DFT results

compound & space group & method & calculated direct band gap [eV] \\
\hline
Ba2InTaO6 & Fm-3m & LAK & 5.025 \\